Calculated properties

optB88-vdW//rev-vdW-DF2 run on the reaction MoO2Cl2* → MoO2Cl* + Cl* on Mo(110) precovered with 14.3 Al per nm², 1.12 nm² cell (remark: the same calculation in rev-vdW-DF2 missed its lab check on clean surfaces' barriers; it may split as it lands) finished: reaction barrier measured from the adsorbed reactant = 0.24 eV
r2SCAN+rVV10 with HSE06 band edges run on zinc-blende GaSb [F-43m], Pt on Ga's site (remark: an unsure finite-size correction; spin-orbit coupling matters here, and is left out; less sure for a partly filled d or f shell; a charge may not be stable) finished: (−1/−2) CTL above the VBM = 0.79 eV, (−1/−2) CTL below the CBM = 0.09 eV
rev-vdW-DF2 run on adsorbate-free rutile-type SnO2(110), ordered monolayer of the thiol C12H10S (R-SH → RS* + H*, R = biphenyl-4-yl, H* on a surface anion), areal density 4.66 nm⁻², 2-molecule supercell (remark: this kind of calculation missed its lab check; sensitive to the slab's thickness) finished: coating thickness t (highest atom of the surface before coating to highest atom of the monolayer, H ignored) = 9.3 Å
rev-vdW-DF2//r2SCAN+rVV10 run on OH-terminated amorphous SiO2 (4.1 OH nm⁻²), reaction O-H* + O-In(OH)2* → (O)2In(OH)* + H2O (condensation; following O-H* + InMe3 → O-InMe2* + CH4 and then O-InMe2* + H2O → O-InMe(OH)* + CH4 and then O-InMe(OH)* + H2O → O-In(OH)2* + CH4; the grafted In is bonded to one O and one OH of the surface), 1.45 nm² surface cell (remark: not checked against measurements; one patch of a glass that a learned potential made) finished: energy barrier = 0.16 eV, activation barrier for the reverse reaction, starting from the adsorbed products = 0.10 eV, overall energy barrier including desorption (largest rise from any state to a subsequent one) = 0.94 eV
r2SCAN+rVV10 run on zinc-blende ZnS(110), with one H2S for each top Zn, a third of them split into SH and H, reaction S-H* + InMe3 → S-InMe2* + CH4 (first ligand exchange), 1.22 nm² cell (remark: this method missed its lab check on barriers) finished: surface reaction barrier from the adsorbed reactant, E_act = 0.25 eV, relative energy of the transition state (zero = separated reactants) = -0.65 eV, E_a,rev (from adsorbed products) = 2.21 eV, overall energy barrier including desorption (largest rise from any state to a later one) = 0.25 eV
transition-state theory on r2SCAN+rVV10 run on Nb2O5 in non-crystalline form, reaction Nb-O + H2S → Nb-SH + H-O of one molecule with one Nb-O bond, for one 3.39 Å Nb–O bond chosen for its low-energy transition state, attacked Nb coordinated by 5 O, leaving O by 2 Nb, Nb–O–Nb angles 113° and 134° to that bond (remark: not checked against measurements; a learned potential made the glass; other bonds change too; the search is unsure in glasses with a metal; rough, as the saddle's unstable mode wasn't resolved; the attacked bond doesn't fully break; a higher saddle may lie on the way; counted from a lower form of the glass; no tunnelling or back reaction) finished: log10 of the reaction rate per bond in s⁻¹ at 400 °C, in equilibrium with the gas at 1 bar = 4.7, log10 of the reaction rate per bond in s⁻¹ at 900 °C, in equilibrium with the gas at 1 bar = 4.7
r2SCAN molecular dynamics run on bare monoclinic HfO2(-111), one impact of a neutral 25 eV Kr atom, incident along the normal, aimed at a point 0.1 Å from the highest Hf atom, on a line that passes 1.69 Å from O at the top and 0.10 Å from Hf 0.9 Å below the top, slab at 0 K, depths below the host's highest atom, negative above it (remark: the total energy wasn't well conserved; one trajectory, not a mean) finished: kinetic energy of the target slab 1.3 fs into the simulation = 0.00 eV, kinetic energy of the target slab 9.8 fs into the simulation = 0.00 eV, kinetic energy of the target slab 18.4 fs into the simulation = 0.00 eV, kinetic energy of the target slab 27 fs into the simulation = 0.05 eV, kinetic energy of the target slab 35.7 fs into the simulation = 0.42 eV, kinetic energy of the target slab 43.3 fs into the simulation = 3.94 eV
HSE06 ΔSCF on r2SCAN geometries run on HfSiO4 [I41/amd], Si on Hf's site next to Ti on Hf's site, charge 0, atom: Si with 5 O at 1.72 to 1.91 Å and 1 Si at 2.55 Å, part of the defect (remark: such values missed their lab check; the frozen core may make Si's shifts 10 to 20% too large) finished: binding-energy shift of the Si 2p photoemission peak from its position in the defect-free material = 2.42 eV
PBEsol on HSE06 geometries run on sapphire (alumina), complex of a lanthanum atom occupying an aluminum lattice site and a silicon atom occupying an aluminum lattice site, charge 0, spin 1/2, about C1 symmetry, nucleus: La with 9 O at 2.09 to 2.97 Å, part of the defect, 2.94 Å from the atom with the most spin (remark: this charge is never the stable one) finished: N↑ − N↓ in the atom's Voronoi cell = 0.046 electrons
LAK on r2SCAN geometries run on am-Ga2O3, Ga atom (neighbours O at 1.86, 1.88, 1.88 and 1.90 Å; nearest metal Ga at 2.89 Å; 4.12 Å from the defect) at an O vacancy with one H 2.1 Å away (charge 0; as H on metal; the missing O was bonded to 2 Ga; the metals nearest to the vacant site are Ga at 1.2 Å, Ga at 2.2 Å, Ga at 3.2 Å, Ga at 3.5 Å and Ga at 3.5 Å) (remark: a learned potential made the glass; this form is never the stable one in HSE06) finished: s-channel spin population in the atom's projector augmented-wave sphere = 0.005 electrons, p spin population ρ_p inside the atom's PAW sphere = 0.004 electrons, local d spin magnetization in the PAW sphere = 0.000 electrons
G0W0@ωB97X-D3(BJ)//ωB97X-D3(BJ) run on gaseous Cr(CO)5(PF3), name: pentacarbonyl(trifluorophosphine)chromium (remark: not checked against measurements) finished: BE of occupied level 19 (levels counted from the highest, degeneracies grouped) = 39.9 eV
HSE06 hybrid DFT run on zinc oxide, platinum atom occupying a zinc lattice site, spin-polarized, total moment 2 μB at charge state +2 and 1 μB at charge state +1 (remark: the spin is unsure; such energies were too low in their lab check) finished: vertical transition energy for radiative electron capture, initial charge state +2 = 0.77 eV, vertical photoionisation energy for hole release from charge state +2 = 1.77 eV